Hf$_{4}$AuZnC$_{2}$ in P-6m2, no. 187, neutral $\mathrm{Va_{Zn}}$, 32-atom cell, from the pure elements | PET-OMAD-S (machine-learned potential) | defect formation energy: 1.6 eV
Hf$_{3}$RhCo$_{2}$ in P4/mmm, no. 123, neutral $\mathrm{Co_{Hf}}$ (8-fold site), 24-atom cell, from the pure elements | DFT (PBEsol) | defect formation energy: 1.5 eV
La3Te4 in I-43d, neutral Ar interstitial, 28-atom cell, Te-rich | SOGGA (remark: doubtful: it includes the strain energy of another functional's geometry) | defect formation energy: 3.4 eV
TaMnIrRh in I-4m2, no. 119, neutral $\mathrm{Ir_{Ta}}$, 32-atom cell, from the pure elements | DFT-LDA (remark: doubtful: it includes the strain energy of another functional's geometry) | defect formation energy: 1.0 eV
Mo$_{3}$Ru in Pm-3n, no. 223, neutral $\mathrm{Mo_{Ru}}$, 32-atom cell, Ru-rich | DFT (PBEsol) | defect formation energy: 0.0 eV
Hf$_{4}$ZrSe$_{10}$ in C2/m, no. 12, neutral $\mathrm{Va_{Se}}$ (site 1 of 3), 45-atom cell, from the pure elements | r2SCAN+D3(BJ)-ATM (remark: doubtful: it includes the strain energy of another functional's geometry) | defect formation energy: 3.6 eV
Cr$_{4}$NiGaS$_{8}$ in F-43m, no. 216, neutral $\mathrm{S_{Cr}}$, 28-atom cell, from the pure elements | MACE-MPA-0 (machine-learned potential) | defect formation energy: 3.5 eV
In4Se3S in Pmm2, neutral S-on-Se antisite (site 3 of 3), 32-atom cell, from the pure elements | HSE06+D3(BJ) (remark: doubtful: it includes the strain energy of another functional's geometry) | defect formation energy: -0.2 eV
Cd$_{3}$ZnSe$_{2}$Te$_{2}$ in Pm, no. 6, neutral $\mathrm{Va_{Te}}$ (next to 2 Cd and 2 Zn), 32-atom cell, from the pure elements | MACE-MPA-0 (machine-learned potential) | defect formation energy: 2.6 eV
MgCdSSe in Pm, no. 6, neutral $\mathrm{Va_{Cd}}$ (next to 1 S and 3 Se), 32-atom cell, from the pure elements | r2SCAN meta-GGA | defect formation energy: 3.9 eV
Ga$_{3}$Al$_{2}$P$_{3}$Sb$_{2}$ in Cm, no. 8, neutral $\mathrm{P_{Al}}$, 30-atom cell, from the pure elements | DFT (PBEsol) | defect formation energy: 2.5 eV
IrGe$_{4}$ in C2/c, no. 15, neutral $\mathrm{Ir_{i}}$, 30-atom cell, Ir-rich | HSE06 hybrid DFT (remark: doubtful: it includes the strain energy of another functional's geometry) | defect formation energy: -0.3 eV